Simulation summary

When an N atom (in C2H6N; bonded to 2 C, and to Si of the surface) of reacted ZrCp(NMe2)3 (split into C9H17N2Zr (on O) and C2H6N (on Si)) on dehydrated a-SiO2 (strained, exposed Si sites, 1.4 free OH nm⁻²) (areal coverage of 0.69 per square nanometer) is calculated with HSE06 ΔSCF on r2SCAN+rVV10 geometries (remark: not checked against measurements; one small patch, and a learned potential made the glass; the surface is metastable, as it has a lower form; other products may be lower), the N 1s core-level binding-energy shift relative to N bonded to 2 C and Zr in gaseous ZrCp(NMe2)3, averaged over 3 such atoms is 1.41 eV.
When an N atom (bonded to 2 C, and to Hf of the surface) of intact adsorbed pyridine on fluorinated m-HfO2(001) with 7.6 bridging F/nm² (areal coverage of 0.95 per square nanometer) is calculated with r2SCAN ΔSCF on r2SCAN+rVV10 geometries (remark: not checked against measurements; one of several forms of this termination; the surface is metastable, as it has a lower form), the N 1s XPS binding-energy shift relative to N bonded to 2 C in gas-phase py is 0.99 eV, the initial-state part of the N 1s shift (relative to N bonded to 2 C in gaseous pyridine) is 2.35 eV and the final-state (screening) part of the N 1s shift (relative to N bonded to 2 C in gaseous pyridine) is -1.36 eV.